Simulation summary

DD-r2SCANH gives YHOSe in P21/m (-3% biaxial strain in the (001) plane) a calculated energy gap of 3.55 eV.
PBEsol+SOC gives FePd₂Cu in P4/mmm, #123 (-0.75% uniaxial strain along [001]) a calculated energy gap of 0.00 eV.
r²SCAN gives ScNiF₆ in R3̄, #148 a calculated energy gap of 0.93 eV.
HSE predicts that CuAsTe in Pmn2₁, #31 has a calculated energy gap of 0.00 eV.
r2SCAN+D3(BJ)-ATM gives scheelite lutetium orthovanadate a calculated energy gap of 2.94 eV. In the lab, LuVO4 (I41/amd) shows a band gap of 3.8 eV (single crystal).
r²SCAN predicts that β-magnesium silicide (+2% biaxial strain in the (110) plane) has a calculated energy gap of 0.33 eV. In experiments on unstrained Mg2Si (antifluorite, Fm-3m), the band gap is 0.77 eV (0 K, indirect).
LAK predicts that ordered Y₂Se₁.₅S₁.₅ in Pmc2₁, #26 has a calculated energy gap of 1.25 eV.
HSE03 predicts that In₂Al₂N₃As in Pmm2, #25 has a calculated energy gap of 0.00 eV.
HISS gives LaRh₂Si₂N in I4/mmm, #139 (+4.5% biaxial strain in the (100) plane, other dimensions held) a calculated energy gap of 0.00 eV.
HSE predicts that bcc tungsten (+1% uniaxial strain along [111], other dimensions held) has a calculated energy gap of 0.00 eV. Experiment gives unstrained W (Im-3m) a band gap of 0 eV (a metal, no gap).
GGA-PBEsol predicts that Hf2Ti2AsSb in I4mm has a calculated energy gap of 0.00 eV.
DD-RSH-CAM predicts that Ga₂Al₂S₂TeSe₃ in P1, #1 has a calculated energy gap of 3.36 eV.